First-principles data

Within r2SCAN, sulfur interstitial migration in rutile tin(IV) oxide (path: the lowest for long-range travel along one line, charge +2) (remark: not checked against measurements) is found to have a migration barrier of 1.36 eV.

The reaction F(g) → F(surface) on Nb(110) slab, initially bare, with F surface coverage of 3.3 atoms per square nanometre (0.92 nm² cell) was studied in RPBE//r2SCAN+rVV10 (remark: r2SCAN+rVV10 missed its lab check), where its average ΔE of reaction over the coverage range from zero to the present coverage equals -5.38 eV.

In on Ti's site in Ti2N (P42/mnm) (rich limits set by the pure elements or spontaneous vacancies, ignoring other compounds) was studied in r2SCAN (remark: not checked against measurements), where its solution energy of In under Ti-rich conditions, relative to bulk In equals 3.93 eV and its solution energy of In under N-rich conditions, relative to bulk In equals 1.72 eV.

Within r2SCAN+rVV10, a Cl atom (bonded to Si, and to W of the surface) of intact adsorbed SiH2Cl2 on bare W(110) surface (coverage 0.88 per nm²) (remark: at best metastable, as a reacted form is lower) is found to have a Cl–Si bond length of 2.24 angstrom, an adsorbate–substrate bond distance d(Cl–W) of 2.61 angstrom and a vertical distance above the highest heavy atom of the adsorbate-free surface of 2.7 angstrom.

Within r2SCAN, O_i in a-In-Ga-Zn-O (In:Ga:Zn = 4:2:3) (at a site where it rests at charge 0 as a peroxide ion, with O bonded to In at 2.14 Å, In at 2.25 Å, In at 2.34 Å, and O bonded to In at 2.15 Å, Fermi level at the conduction band minimum, against ½O2) (remark: a learned potential made the glass; not checked against measurements, and a related check on crystals missed; a single hole may be bound too weakly; one site in one model) is found to have an energy of formation for charge state -1 of 0.52 eV.

Within r2SCAN+rVV10, the reaction O-AlMeCl* + H2O → O-AlCl(OH)* + CH4 (co-reactant's ligand exchange; following O-H* + AlMe2Cl → O-AlMeCl* + CH4; the grafted Al is bonded to two O and one OH of the surface) on hydroxylated monoclinic ZrO2(001), with 7.5 bridging OH per nm² (1.07 nm² cell) is found to have a vacuum-aligned highest occupied eigenvalue of the slab in the final state without any gas-phase product of -7.26 eV, a lowest unoccupied energy level of the product slab with respect to vacuum, without any gaseous by-product of -3.15 eV and a difference in surface-normal dipole per cell, reacted surface without any gaseous product minus the step's starting surface (positive towards the vacuum) of 0.01 e Å.

Within HSE06 on r2SCAN geometries, an In atom (bonded to 6 O; 3.74 Å from the defect) at interstitial H (charge -1; as H on metal; nearest metals Zn at 1.7 Å, Zn at 1.7 Å, In at 3.2 Å, In at 3.2 Å and Zn at 3.5 Å) in a-InGaZnO (In:Ga:Zn = 2:1:2) (remark: such values missed their lab check, which had only other elements; a learned potential made the glass; usually not the lowest form at this charge) is found to have an indium-115 quadrupolar coupling C_Q of 295 MHz.

2H-WSe₂ (P63/mmc) substitutionally doped with antimony to 6.7×10²⁰ cm⁻³ (2.08% of the selenium sites) (bulk layered crystal, periodic array of neutral dopants, at the undoped r2SCAN+rVV10 lattice, no spin-orbit coupling) was studied in HSE06 on r2SCAN+rVV10 geometries (remark: not checked against measurements), where its doped-to-undoped band velocity ratio at the Fermi surface, corrected for supercell band folding equals 0.92, its unfolded-band spectral weight at k_F equals 76 %, its projection of the band onto Sb atoms at the Fermi surface equals 7.2 % and its site-projected band weight at the Fermi surface (replaced atom, before doping) equals 0.5 %.

Randomly placed Ar atoms on Ru sites in RuAl (Pm-3m) (2.8 per 100 lattice sites, or 6% of the Ru sites) was studied in PBEsol, where its calculated density equals 7.64 g/cc and its (V − V_perfect)/V_perfect at equal number of lattice sites (uncertainty ≥ 0.5 pp) equals 2.6 %.

The reaction Al-O + HF → Al-F + H-O of one molecule with one Al-O bond in amorphous MgAl2O4 (at one 1.76 Å bond picked for a low transition state, with the attacked Al bonded to 4 O, and the leaving O to 2 Al and 1 Mg at angles of 109° and 151° to the bond) was studied in PBE0-D3(BJ) on r2SCAN+rVV10 geometries (remark: not checked against measurements; a learned potential made the glass; other bonds change too; the search is unsure in glasses with a metal), where its initial-state energy (molecule next to the bond) referenced to the free gas and the bare glass equals -0.48 eV.

Within LAK on r2SCAN geometries, Si3Ge (P-4m2) with Tl on 1.04% of the Si sites (3.8×10²⁰ cm⁻³) (ordered alloy, periodic array of neutral dopants, site beside 2 Si and 2 Ge, at the undoped r2SCAN lattice, site symmetry mm2, no spin-orbit coupling) (remark: not checked against measurements; another form is close in energy, and other methods may prefer it; its carriers are neither clearly free nor bound) is found to have a CBM energy of the doped crystal relative to the pristine CBM, after alignment at the host cores of 0.021 eV, a Bloch spectral weight of the CB edge of 98 % and a Tl share of the CB edge of 0.4 %.

Within RPBE//rev-vdW-DF2, additional I adatom on Ir(111) already carrying 5.8 I atoms/nm² (1.03 nm² cell) (remark: the same calculation in rev-vdW-DF2 missed its lab check on clean surfaces) is found to have a ΔE_ads (negative for stable adsorption) of -1.46 eV and an adsorption energy relative to that on the clean surface (positive = destabilized) of 0.91 eV.

A Ga atom (bonded to 4 O; 3.68 Å from the defect) at interstitial H (charge -1; as H on metal; nearest metals Zn at 1.7 Å, Zn at 1.7 Å, Ga at 2.6 Å, Ga at 3.0 Å and Zn at 3.6 Å) in amorphous In-Ga-Zn oxide (In:Ga:Zn = 1:3:2) was studied in HSE06 on r2SCAN geometries (remark: such values missed their lab check; a learned potential made the glass; usually not the lowest form at this charge), where its ⁷¹Ga quadrupolar coupling constant C_Q equals 17.0 MHz.

Within ωB97X-D3(BJ), the gas-phase reaction WCl5 + Si(OSiH3)3 → WCl4 + SiCl(OSiH3)3 (second reactant: a molecular model of an E′ centre, which is a threefold Si with an unpaired electron; surface modeled: silica) is found to have a length of the reacting W–Cl bond in the first reactant of 2.30 angstrom, a W–Cl Mayer bond order in the first reactant (reacting bond) of 1.10 and a q(W) (Hirshfeld, reactant 1) of 0.51 e.

Si–Sb bond breaking in the Sb-doped Si model cluster SiF₃–SbH₂ by OH⁻ in water (3 further explicit waters, etchant at 1 mol/L, associative path) was studied in PBE0-D3(BJ)/SMD//B3LYP-D4 (remark: this method missed its lab check; in ωB97M-V/SMD it lies below a neighboring minimum, so is no barrier from that side), where its ΔG(TS3, H transfer) vs. separated reactants at 25 °C equals -43.5 kJ mol⁻¹.

a single S atom inserted into amorphous Ti₃₅Si₂₂N₄₃ (mean over cells) was studied in r2SCAN (remark: not checked against measurements; the glass itself settled at a saddle, which makes this unsure; a learned potential made the glass), where its zero-point correction to the activation energy of permeation (from triplet S2 gas) equals 0.02 eV.

Within ωB97X-D3(BJ), the homogeneous gas-phase ligand-transfer reaction [Ni(allyl)(Cp)] + SiH(CH₃)₃ → [NiH(Cp)] + Si(CH₂CHCH₂)(CH₃)₃ is found to have a length of the reacting Ni–C bond in the first reactant of 1.94 angstrom, a Ni–C Mayer bond order in the first reactant (reacting bond) of 1.96, a q(Ni) (Hirshfeld, reactant 1) of 0.10 e, an internuclear distance of the reacting Si–H bond in the second reactant of 1.49 angstrom, a BO_Mayer(Si–H) of the reacting bond in reactant 2 of 0.94 and a Hirshfeld partial charge on the Si atom of the second reactant of 0.36 e.

Pt(111): C₂H₆* → 2 CH₃* was studied in r2SCAN+rVV10//rev-vdW-DF2 (remark: not checked against measurements), where its energy of reaction with all species adsorbed separately equals -0.21 eV.

Within HSE06, V_O plus 2 N replacing 2 neighboring O, near the a-SiO₂/a-InGaZnO₄ heterointerface (6.4 Å into the amorphous InGaZnO4 from interface 1) (remark: one site in one model; this method missed its lab check) is found to have an A_iso(14N) of the atom with the highest spin population, q = +4 of 19.5 MHz.

the dissociation of adsorbed HCOOH to adsorbed HCO and OH on the Ru(101̄5) surface with C₂H₅ preadsorbed at a coverage of 5.9 nm⁻² (1.35 nm² cell) was studied in harmonic transition-state theory on RPBE//rev-vdW-DF2 (remark: the layer rearranges into a higher form than its reference, and a lower one may exist; the layer rearranges into a lower form than its reference; the layer has a lower arrangement that the search missed; the barrier may be too high, as the path starts above the reactants' lowest state; the search may have missed a lower arrangement of the layer), where its log10(k_rev/s⁻¹) at 300 °C, per site at unit coverages equals 0.5.

Zr on Al's site next to Zr on Al's site in wurtzite AlN (P63mc) (charge -2) was studied in r2SCAN, where its net atomic charge from Bader analysis for one N atom 1.7 Å from the center of the defect equals -2.16 e, its net atomic charge from Bader analysis for one N atom 2.0 Å from the center of the defect equals -2.36 e, its net atomic charge from Bader analysis for one Al atom 2.6 Å from the center of the defect equals 2.38 e, its net atomic charge from Bader analysis for one Al atom 2.7 Å from the center of the defect equals 2.38 e, its q_Bader(N) averaged over 2 atoms 2.9 Å from the defect center equals -2.32 e and its q_Bader(N) averaged over 2 atoms 3.0 Å from the defect center equals -2.30 e.

Within rev-vdW-DF2, gaseous Fe2(ptac)4(OEt)2 (from the crystal with space group P-1, 1 formula unit per primitive cell) is found to have a dipole moment of 0.00 D and an average iron–oxygen bond length of 2.018 angstrom.

Within ωB97M-V/SMD//B3LYP-D4, the reaction of SiF₃-OPO(OH)₂ (phosphosilicate glass model cluster) with H₃PO₄ in water to break the Si–O bond (3 further explicit waters, etchant at 1 mol/L, associative path) (remark: this method missed its lab check) is found to have a gas-phase electronic energy component of the Gibbs free energy of activation at 25 °C of -39.5 kJ mol⁻¹, a ΔΔG‡_solv (continuum model, 25 °C) of 91.1 kJ mol⁻¹, a ZPE correction to the activation free energy at 25 °C of -3.9 kJ mol⁻¹, a thermal enthalpy contribution to ΔG‡ at 25 °C of -0.8 kJ mol⁻¹ and a contribution of the entropy of activation to ΔG‡ at 25 °C (−TΔS‡) of -0.4 kJ mol⁻¹.

a Si dangling bond (backed by three Si) near the interface of Al2O3 on Si(001) (0.5 Å into the Si from interface 2, the lower (001) face of Si against Al2O3, total charge 0, reaction: Si-F + H2O → Si-OH + HF) was studied in r2SCAN (remark: one path at one site in one model; not checked against measurements), where its E_rel of the initial state (ref. charge-neutral passivated site alone and free H₂O) equals -0.36 eV, its saddle-point energy measured from the neutral passivated site and a gas-phase H₂O molecule at infinite separation equals 1.00 eV and its E_FS relative to isolated neutral passivated site + H₂O(g) equals 0.00 eV.

Substitutional vanadium on the aluminum site in sapphire (aluminum(III) oxide) (net spin 1 μB at charge +1 and 2 μB at charge 0) was studied in HSE06 (remark: such energies were too low in their lab check), where its vertical photoluminescence energy for electron capture at charge +1 equals 4.16 eV, its vertical optical transition energy for electron ionization at q = 0 equals 6.62 eV, its photon energy of vertical emission on hole capture at charge 0, if radiative equals 1.49 eV and its vertical photoionization energy for hole emission from charge state +1 equals 3.96 eV.

Within binary-encounter-Bethe (BEB) theory on G0W0 levels//ωB97X-D3(BJ), gaseous Sb(OH)2 (name: dihydroxoantimony) (remark: not checked against measurements) is found to have a total electron-impact ionization cross section at 8 eV of 0.00140 Å², a total electron-impact ionization cross section at 10 eV of 0.300 Å², a total electron-impact ionization cross section at 12 eV of 0.665 Å², a total electron-impact ionization cross section at 15 eV of 1.70 Å², a total electron-impact ionization cross section at 20 eV of 3.51 Å² and a total electron-impact ionization cross section at 30 eV of 6.00 Å².

Within PBEsol, the band of the C-H stretch of CH3 bonded to N (the 3rd highest in wavenumber of 3 such; one mode per cell) at the reacting site after the step Hf(NMe2)4 → Hf(NMe2)3* + NMe2* on clean Ge(100)-p(2×2) with buckled dimers (1.3 nm² cell) (remark: not checked against measurements; another conformer than in r2SCAN+rVV10; the product may have lower forms) is found to have an absolute IR intensity A per cell (E-field perpendicular to the surface) of 0.4 km/mol.

An ordered monolayer of the alcohol C8H18O (R-OH → RO* + H*, R = octyl, H* on a surface anion) on bare rutile GeO2(110) (4.2 molecules per nm², 3 per cell) was studied in BEEF-vdW on rev-vdW-DF2 geometries (remark: this kind of calculation missed its lab check; sensitive to the slab's thickness; such changes were mostly too negative; protons moved, so the layer isn't quite the equation's product), where its ΔΦ (vacuum level shift, no band bending) equals -2.26 eV.

Within rev-vdW-DF2, the band of the O-H stretch of weakly hydrogen-bonded OH bonded to Si (one mode per cell) at the reacting site after the step O-Hf(OMe)3* + H2S → O-Hf(OMe)2(SH)* + MeOH (earlier: Hf(OMe)4 monomer binds at O-H and loses OMe as MeOH) on OH-terminated α-cristobalite SiO₂(101) with 4.9 single Si-OH groups per nm² (1.6 nm² cell) (remark: the product may have lower forms) is found to have a mean bond length ⟨r⟩ of the stretching bonds of 0.981 angstrom.

Within r2SCAN with a full core hole, an O atom (neighbours Zn at 2.01 Å (which has 4 O), Zn at 2.04 Å (5 O), In at 2.12 Å (5 O), In at 2.15 Å (5 O); 2.12 Å from the defect) at an O vacancy (charge +2; the missing O was bonded to 1 In, 1 Ga and 2 Zn; nearest metals Zn at 1.8 Å, In at 2.1 Å, Zn at 2.5 Å, Ga at 2.7 Å and Zn at 3.1 Å) in amorphous In-Ga-Zn oxide (In:Ga:Zn = 2:1:3) (1 eV broadening, energy scale calibrated to ZnO's measured peak) (remark: such values missed their lab check; a learned potential made the glass; includes a lasting rearrangement of the glass) is found to have an O K-edge XAS peak position (5th of 5 peaks) of 545.9 eV.

Within ωB97X-D3(BJ), the transition state of the gas-phase protolysis Ir(cod)Cp + HCOOH → Ir(HCOO)(cod) + CpH (singlet path; cod: 1,5-cyclooctadiene) is found to have a distance between the Ir and C atoms of the bond being broken of 2.26 angstrom, a Mayer bond order of the breaking Ir–C bond of 0.86, a distance between the H and O atoms of the bond being broken of 1.25 angstrom, a Mayer bond order of the breaking H–O bond of 0.43, a forming Ir–O bond length of 2.12 angstrom and a MBO(Ir···O) for the bond being formed of 0.38.

Within r2SCAN, boron monoarsenide (BAs) (F4̄3m) (in uniaxial strain normal to (110), lateral lattice held) (remark: on a coarse k-mesh that may miss the band edges) is found to have an E_g at σ_max(r2SCAN) of 0.00 eV.